When the reaction AlCl3* + NMe3(g) → AlCl3(NMe3)* at a top Al atom (originally bonded to 3 O) on clean (0001) facet of α-Al₂O₃ (surface area of 1.37 nm² per cell) is calculated with ωB97M-V//r2SCAN+rVV10 (remark: not checked against measurements; a state may be metastable), the reaction energy of the ligand's uptake is 1.25 eV. When the reaction Cu* + BF3(g) → [1 B in Cu's place, with 1 F adsorbed]* + CuF2(g) at a top Cu atom (originally bonded to 3 O) on CuO(111) at zero adsorbate coverage (surface area of 1.39 nm² per cell) is calculated with HSE06-D3(BJ)//r2SCAN+rVV10 (remark: not checked against measurements; r2SCAN+rVV10 distorts this crystal's cell), the reaction energy of the conversion is 2.29 eV. When the reaction SiH3N(CH3)2* → SiH2N(CH3)2* + H* on Ni/Si-terminated NiSi(111) precovered with 3.5 N(CH3)2 per nm² (1.16 nm² cell) is calculated with RPBE//rev-vdW-DF2 (remark: an adsorbed state may be short-lived; the barrier may be far too high, as the path may not begin at the reactant's lowest pose; getting through the layer probably has a higher barrier; the reactant is unbound in this method, so this means little), the activation barrier from the adsorbed reactant is 1.40 eV. When a C atom (in C4H13N2O3Si; bonded to 3 H and N; one of 4 alike) of the adsorbed product of the step O-SiH(NMe2)2* + O3 → O-Si(NMe2)2(OOOH)* (earlier: SiH(NMe2)3 binds at O-H and loses NMe2 as HNMe2) on OH-terminated α-cristobalite SiO₂(101) bearing 4.9 single Si–OH groups per square nanometer (adsorption density 0.61 nm⁻²) is calculated with PBEsol ΔSCF on r2SCAN+rVV10 geometries (remark: not checked against measurements; the product may have lower forms), the core-level C 1s binding-energy shift (relative to C bonded to 3 H and N in gaseous SiH(NMe2)3) is 0.00 eV. We ran PBEsol on perovskite KTaO3 ((111) film at 0% biaxial strain, space group Pm-3m, pseudocubic axes a ≤ b ≤ c) (remark: the same calculation in r2SCAN+rVV10 missed its lab check; r2SCAN+rVV10 missed a lab check of how strain shifts anatase's soft mode; the soft mode is very sensitive to the pseudopotentials) and found that its soft-mode frequency along a is 73 cm-1, its soft-mode frequency along b is 73 cm-1, its soft-mode frequency along c is 73 cm-1, its soft-mode share of the ionic permittivity along a is 0.97, its soft-mode share of the ionic permittivity along b is 0.97 and its soft-mode share of the ionic permittivity along c is 0.97. We ran ωB97M-V//ωB97X-D3(BJ) on the gas-phase abstraction Co(tmeda)Cl₂ + OH → Co(CH₃N(CH₃)CH₂CHN(CH₃)CH₃)Cl₂ + H₂O (tmeda: tetramethylethylenediamine) (remark: this method missed its lab check on transition metals' reaction enthalpies; spin-contaminated) and found that its reaction enthalpy at 298 K is -93.5 kJ/mol, its Gibbs energy of reaction at 100 °C and 1 bar is -102.0 kJ/mol, its Gibbs energy of reaction at 200 °C and 1 bar is -104.0 kJ/mol, its Gibbs energy of reaction at 300 °C and 1 bar is -105.9 kJ/mol and its Gibbs energy of reaction at 400 °C and 1 bar is -107.7 kJ/mol. We ran PBEsol on HSE06 geometries on the point defect La_Zr in tetragonal ZrSiO₄ (zirconium(IV) silicate) in I4₁/amd, tetragonal (charge +1, spin 1, about C1 symmetry, nucleus: Si with 4 O at 1.60 to 1.65 Å, 1.65 Å from the atom with the most spin) (remark: the defect's images may have set the spin's place) and found that its net spin on the atom (in its Voronoi cell) is -0.005 electrons. We ran ωB97M-V//ωB97X-D3(BJ) on the product complex of the gas-phase protolysis Rh(EtCp)(CO)2 + CH3SH → Rh(CH3S)(CO)2 + EtCpH (singlet; EtCpH: 1-ethylcyclopentadiene) (remark: not checked against measurements) and found that its enthalpy at 298 K relative to the separated reactants is 12.7 kJ/mol.